Computed values

1. Mg₃Pt₂ZnGa₃ (P-62m, #189): r2SCAN+SOC mean density of states in a window of roughly ±0.2 eV centred on EF 0.266 states/eV per atom
2. TiWSi (I4mm): MS0 mean density of states in a window of roughly ±0.2 eV centred on EF 0.442 states/eV per atom, Fermi-surface average of vF 3.767 10⁵ m/s
3. Zn₄SnSb (P4/mmm, #123): revTPSS (remark: doubtful) mean density of states in a window of roughly ±0.2 eV centred on EF 0.261 states/eV per atom
4. Ta₄CuNiAl₄ (Amm2, #38): HSE12 mean density of states in a window of roughly ±0.2 eV centred on EF 0.450 states/eV per atom
5. YAg₂Al (P6₃/mmc, #194), using the YPd₂Al cell parameters: LAK mean density of states in a window of roughly ±0.2 eV centred on EF 0.547 states/eV per atom
6. AlGa₂PBi₂ (I-4m2, #119): HLE17 mean density of states in a window of roughly ±0.2 eV centred on EF 0.027 states/eV per atom
7. Mg₃Cu₂Sn (P4/mmm, #123): PBEsol mean density of states in a window of roughly ±0.2 eV centred on EF 0.320 states/eV per atom
8. LaZrAu₂Ge₂ (P-3m1, #164): PBEsol mean density of states in a window of roughly ±0.2 eV centred on EF 0.628 states/eV per atom
9. Ta₂Si (I4/mcm, #140), +1.5% (001) biaxial strain: HSE06 mean density of states in a window of roughly ±0.2 eV centred on EF 0.375 states/eV per atom, strain energy per atom 8.213 meV atom⁻¹, ⟨σ∥⟩ (tension positive) 5.962 GPa
10. δ′-NbN (P63/mmc), -0.75% uniaxial strain along [1-100]: r2SCAN mean density of states in a window of roughly ±0.2 eV centred on EF 0.181 states/eV per atom, Fermi-surface average of vF 4.464 10⁵ m/s, strain energy per atom 0.990 meV atom⁻¹, uniaxial stress (tension positive) -3.938 GPa
11. HfTiIn (P4/nmm): LDA mean density of states in a window of roughly ±0.2 eV centred on EF 0.980 states/eV per atom
12. Ti₄AuGaC₂ (P-6m2, #187): PBEsol (remark: doubtful: the average over energy may be far from the value at the Fermi level itself, and can even change the other way) mean density of states in a window of roughly ±0.2 eV centred on EF 0.627 states/eV per atom
13. Ru2CuAl3 (P3m1), on the lattice of Ag2CuAl3: r2SCAN+D3(BJ)-ATM+SOC mean density of states in a window of roughly ±0.2 eV centred on EF 0.608 states/eV per atom
14. NbInO₂ (R-3m, #166): PBEsol+SOC mean density of states in a window of roughly ±0.2 eV centred on EF 0.503 states/eV per atom
15. FePt2In (P4/mmm): r2SCAN+rVV10 (remark: not the ground state) mean density of states in a window of roughly ±0.2 eV centred on EF 0.663 states/eV per atom, Fermi-surface average of vF 4.174 10⁵ m/s, spin polarisation near the Fermi level -60.33 %, maximum local spin moment 3.368 μ_B
16. LaYPdZn (F-43m, #216): PBEsol mean density of states in a window of roughly ±0.2 eV centred on EF 0.721 states/eV per atom, Fermi-surface average of vF 3.863 10⁵ m/s, Hill shear modulus 20.18 GPa, modulus of elasticity (Hill average) 55.43 GPa, elastic stiffness constant C11 98.18 GPa, elastic stiffness constant C12 60.15 GPa